Computed values

Calculations on YNi2Al3 (P6/mmm) with phonons alone in PBEsol, at 300 K yield a 300 K mean free path of conduction electrons of 7.8 nm. Calculations on Pd2HgTe (P-6m2) with r2SCAN+rVV10 yield an atomic volume of 20 Å³/atom. With PBEsol, at 300 K with vibrations, we obtain for CaPt4Ge12 (Im-3) a PBEsol volume at 300 K including vibrational effects of 19.04 Å³/atom. Calculations on BaSiO3 (Cmc21) with HSE06 yield a calculated Eg (direct) of 5.79 eV.